formula  symmetry  case  method  result  experimental value
ZrHfO4  P2/c  -  PBE  density 6.391 g cm⁻³; average nearest-neighbor distance ⟨d$_{NN}$⟩ 2.076 Å; lattice parameter along the a axis 5.693 Å; cell length b 5.693 Å; unit-cell parameter c 6.060 Å; cell angle beta (conventional cell) 118.0 deg  -
orthorhombic perovskite BaTiO$_{3}$  -  (010) biaxial strain, ε = -3%  PBE  minimum optical phonon frequency ω$_{min}$ at the Γ point (imaginary modes negative) 150.7 cm-1; ⟨ε$_{∞}$⟩ 5.774; zero-frequency electronic refractive index (directional average) 2.403  unstrained BaTiO3 (P4mm): electronic permittivity = 5.8 (from n squared); unstrained BaTiO3 (orthorhombic, Amm2): refractive index = 2.395 (at 589 nm, least principal value)